{"compound": "orthorhombic Pt2Cu5Ge", "space_group": "Pbam, orthorhombic", "system": "(100) surface plane, 7.9 Å thick film", "method": "GGA-PBEsol", "E_vac − EF [eV]": 4.68}
{"compound": "tetragonal Sr4SnP", "space_group": "P4/mmm, tetragonal", "system": "(101) surface plane, 8.7 Å thick film", "method": "r2SCAN+D3(BJ)-ATM+SOC", "E_vac − EF [eV]": 1.87}
{"compound": "TiIrZn2", "space_group": "F-43m", "system": "(110) surface, 10.8 Å film", "method": "HSE06", "remark": "doubtful: the cell's symmetry or starting geometry may have kept it from a lower structure", "E_vac − EF [eV]": 4.42}
{"compound": "tetragonal Pt4GaSn", "space_group": "P4/mmm, tetragonal", "system": "(101) surface plane, 6.8 Å thick film", "method": "HSE06", "E_vac − EF [eV]": 4.60}
{"compound": "YAl", "space_group": "Cmcm", "system": "(001) surface, 11.0 Å film", "method": "HSE12+SOC", "E_vac − EF [eV]": 3.48}
{"compound": "CaPt4Ge2", "space_group": "P42/mnm", "system": "(001) surface, 5.9 Å film", "method": "GGA-PBEsol", "E_vac − EF [eV]": 4.48}
{"compound": "hexagonal GdPdTl", "space_group": "P-62m, hexagonal", "system": "(10-10) surface plane, 13.3 Å thick film", "method": "HISS", "E_vac − EF [eV]": 3.39}
{"compound": "OsAl2", "space_group": "I4/mmm", "system": "(001) surface, 4.1 Å film", "method": "WC", "remark": "doubtful", "E_vac − EF [eV]": 3.50}
{"compound": "tetragonal Ti4CoBi2", "space_group": "I4/mcm, tetragonal", "system": "(101) surface plane, 6.5 Å thick film", "method": "LDA", "E_vac − EF [eV]": 3.93}
{"compound": "trigonal ZrNiAuAl", "space_group": "P-3m1, trigonal", "system": "(10-10) surface plane, 3.7 Å thick film", "method": "WC", "E_vac − EF [eV]": 3.58}
{"compound": "rhombohedral IrPt3Ni3", "space_group": "R-3, rhombohedral", "system": "(10-11) surface plane, 11.0 Å thick film", "method": "HISS", "E_vac − EF [eV]": 5.03}
{"compound": "CoIn2", "system": "(101) film, about 8 Å thick, with Ni for the outermost Co", "method": "vdW-DF2", "E_vac − EF [eV]": 4.31}
{"compound": "monoclinic Sr2InSn", "space_group": "P21/m, monoclinic", "system": "(100) surface plane, 12.5 Å thick film", "method": "rev-vdW-DF2", "E_vac − EF [eV]": 3.20}
{"compound": "rhombohedral Y3N2", "space_group": "R-3m, rhombohedral", "system": "(11-20) surface plane, 6.9 Å thick film", "method": "r2SCAN+SOC", "E_vac − EF [eV]": 2.97}
{"compound": "orthorhombic Zr3Fe", "space_group": "Cmcm, orthorhombic", "system": "(100) surface plane, 4.9 Å thick film", "method": "r2SCAN+rVV10", "E_vac − EF [eV]": 3.38}
{"compound": "monoclinic Pd8SbSe2", "space_group": "C2/m, monoclinic", "system": "(100) surface plane, 13.9 Å thick film", "method": "GGA-PBEsol", "E_vac − EF [eV]": 4.77}
{"compound": "monoclinic Mo2P3As", "space_group": "Cm, monoclinic", "system": "(010) surface plane, 9.4 Å thick film", "method": "r²SCAN", "E_vac − EF [eV]": 4.33}
{"compound": "Co3Zn", "space_group": "P4/mmm", "system": "(110) surface, 7.1 Å film", "method": "r²SCAN", "E_vac − EF [eV]": 4.43}
{"compound": "L10 AuCu", "space_group": "P4/mmm, tetragonal", "system": "(101) surface plane, 11.1 Å thick film", "method": "GGA-PBEsol", "E_vac − EF [eV]": 5.07}
{"compound": "TaNb2", "system": "(001)-cut slab, t ≈ 10 Å, outermost Nb atoms replaced with Ni", "method": "GGA-PBEsol", "E_vac − EF [eV]": 4.73}
{"compound": "beta-USi2", "space_group": "P6/mmm", "system": "(11-20) surface, 4.0 Å film", "method": "LDA", "E_vac − EF [eV]": 4.13, "lab value": "USi2 (phase not stated): work function = 3 eV (thermionic emission)"}
{"compound": "rhombohedral Zr3O", "space_group": "R-3c, rhombohedral", "system": "(10-10) surface plane, 8.1 Å thick film", "method": "vdW-DF-cx", "E_vac − EF [eV]": 2.51}
{"compound": "LaC8", "space_group": "P6/mmm", "system": "(10-11) surface, 9.5 Å film", "method": "r2SCAN+SOC", "E_vac − EF [eV]": 1.84}
{"compound": "rhombohedral SrAu6Si", "space_group": "R-3m, rhombohedral", "system": "(10-10) surface plane, 7.7 Å thick film", "method": "r2SCAN+rVV10", "E_vac − EF [eV]": 4.28}
{"compound": "VCo2NiSi5", "space_group": "P3m1", "system": "(11-20) surface, 5.6 Å film", "method": "HSE06", "remark": "doubtful: the cells may differ in a second way, such as a distortion that only some of them made, so their differences needn't come from the stated change", "E_vac − EF [eV]": 4.86}
{"compound": "tetragonal LaCu2P2", "space_group": "I4/mmm, tetragonal", "system": "(100) surface plane, 11.6 Å thick film", "method": "r²SCAN", "E_vac − EF [eV]": 3.94}
{"compound": "monoclinic Nb2NiGe2", "space_group": "C2/m, monoclinic", "system": "(100) surface plane, 8.6 Å thick film", "method": "vdW-DF3-opt1", "E_vac − EF [eV]": 4.43}
{"compound": "tetragonal MgCoB", "space_group": "P4/nmm, tetragonal", "system": "(101) surface plane, 11.9 Å thick film", "method": "MS0", "E_vac − EF [eV]": 4.73}
{"compound": "trigonal ZrTa3Al2C2", "space_group": "P3m1, trigonal", "system": "(11-20) surface plane, 6.2 Å thick film", "method": "r²SCAN", "E_vac − EF [eV]": 3.52}
{"compound": "orthorhombic Ti2CrCN2", "space_group": "Immm, orthorhombic", "system": "(010) surface plane, 8.3 Å thick film", "method": "HISS", "E_vac − EF [eV]": 3.96}
{"compound": "MnPdTe4", "system": "(010)-cut slab, ~8 Å slab cut parallel to the {11-20} planes of the hexagonal parent structure", "method": "r²SCAN", "E_vac − EF [eV]": 4.75}
{"compound": "rhombohedral MnPdS2", "space_group": "R-3m, rhombohedral", "system": "(11-20) surface plane, 4.7 Å thick film", "method": "HSE06", "E_vac − EF [eV]": 5.05}